Calculated properties

Formula & Symmetry & Case & measured & Theory & Remark & Result \\
\hline
Lu2GaScO6 & P-6m2 & - & - & MACE-MPA-0+D3(BJ) (machine-learned potential) & - & formation energy per atom -3.42 eV per atom \\
CuZrWO6 & P4_2nm & +2% biaxial strain in the (110) plane & - & DFT (PBEsol) & doubtful & magnetic moment 0.11 μB per atom \\
Cs2SnI6 & Fm-3m & +0.5% biaxial strain in the (110) plane & - & PBE+D3 & - & energy difference ΔE with respect to the unstrained lattice 0.164 meV/atom; average in-plane stress (tensile positive) 0.111 GPa \\
MoReSe4 & P-6m2 & - & - & DFT (LDA) & - & mean atomic volume 19.5 Å³ per atom \\
Cd2SeSO8 & Pm & +1% biaxial strain in the (001) plane & - & DFT (PBE) & - & computed Eg (direct) 2.377 eV \\
SrCaCo2O5 & Pmmm & - & - & DFT (PBE) & - & magnetic moment 0.55 μB per atom \\
TaCrCN & P3m1 & on the lattice of TaMoCN & - & DFT (PBEsol) & - & average nearest-neighbor distance 2.151 Å; average distance from the Cr site to its 6 nearest neighbors 2.150 Å \\
Fe3Al & Fm-3m & - & density 6.72 g/cm³, a = 5.78 Å (DO3, given for 25-35 at.% Al) & DFT (PBE) & - & crystallographic density Dx 6.831 g/cm^3; average nearest-neighbor distance 2.486 Å; a-axis length 5.740 Å; average distance from the Al site to its 8 nearest neighbors 2.486 Å \\
ordered HgSe0.25Te0.75 & P-43m & -2.4% uniaxial strain along [111] & - & DFT (PBE) & - & lowest zone-center optical phonon frequency (negative if imaginary) 13.92 cm-1 \\
beta-Si3N4 & P63/m & - & Si3N4 (amorphous): electron mass 0.5 m_e (film, approximate value) & PBE+D3(BJ) & - & electron effective mass m* 0.50 m_e \\
ordered Ba0.5Sr0.5HfO3 & P4/mmm & at 4.5 GPa & - & TPSS & - & computed Eg (direct) 4.003 eV \\
AuBiOSe & R3m & - & - & DFT (r2SCAN) & doubtful: it includes the strain energy of another functional's geometry & formation energy per atom -0.26 eV per atom \\
BiSbTe3 & C2/m & - & - & MACE-MPA-0 (machine-learned potential) & doubtful: it includes the strain energy of another functional's geometry & formation energy per atom -0.12 eV per atom \\
CuInI3Br & Cm & - & - & PBE+D3(BJ) & - & average distance from the In site to its 6 nearest neighbors 2.877 Å \\
In7P4As2Sb & Cm & - & - & PBE0 & - & computed Eg (direct) 1.282 eV \\
InAuO & Cmme & - & - & BLYP & doubtful & density of states within about 0.2 eV of the Fermi energy 0.055 states/eV per atom \\
CdMn3Te4 & P-3m1 & at 4.5 GPa & - & DFT (PBE) & - & mean atomic volume 23.0 Å³ per atom \\
K3AgCr2O8 & P-3m1 & - & - & DFT (PBE) & doubtful & hole effective mass (harmonic mean over directions) 5.084 m_e \\
SnSSe & I2_12_12_1 & - & - & MACE-MPA-0 (machine-learned potential) & - & formation energy per atom -0.32 eV per atom \\
Ti2TaMoAl12 & P4/mmm & +4.5% shear strain between [110] and [001] & - & WC & - & density of states within about 0.4 eV of the Fermi energy 0.344 states/eV per atom \\
BiTaSe4 & Cmmm & - & - & DFT (LDA) & - & density of states within about 0.2 eV of the Fermi energy 0.236 states/eV per atom \\
MgGeAs2 & R-3m & - & - & DFT (PBEsol) & - & density of states within about 0.2 eV of the Fermi energy 0.530 states/eV per atom; mean Fermi speed 6.551 10⁵ m/s \\
ordered LiTa0.5Nb0.5O3 & R-3 & +2% biaxial strain in the (0001) plane & - & HSE06@PBE & - & computed energy gap 4.65 eV \\
NiAs-type MgSe & P63/mmc & - & MgSe (rock salt, Fm-3m): density 4.21 g/cm³ & DFT (r2SCAN) & - & crystallographic density Dx 4.192 g/cm^3; average nearest-neighbor distance 2.735 Å; a-axis length 3.841 Å; lattice constant c 6.404 Å; d_min(Mg–any atom) 2.735 Å \\